PBE+D3(BJ) gives Sn5MgO6 in P4mm a computed bandgap of 0.47 eV.

PET-OMat-S (machine-learned potential) predicts that tetragonal Al3 Ge2 Ni5 in #123 has a V/N of 12.4 Å³ per atom.

MACE-MPA-0 (machine-learned potential) predicts that ZrC2O6 in C222 has a heat of formation of -1.71 eV per atom.

PET-OMat-S (machine-learned potential) predicts that hexagonal CeCo3Ag2 intermetallic in #191 (remark: without LO-TO splitting) has a maximum zone-center phonon frequency (no LO-TO splitting) of 254 cm^-1.

DFT-PBEsol gives Ti3Si3N8 in R3 an effective mass of electrons of 1.62 m₀.

DFT-PBEsol gives L12 ScIr3 a V/N of 14.8 Å³ per atom.

DFT-PBE predicts that FeNiSi2 in P21 (-4.5% biaxial strain in the (001) plane) has a V/N of 10.6 Å³ per atom.

PET-OMat-S (machine-learned potential) gives Ge3SiO8 in P2 (+1% biaxial strain in the (001) plane, other dimensions held) a strain energy per atom of 2.899 meV per atom and a ⟨σ∥⟩ (tension positive) of 4.954 GPa.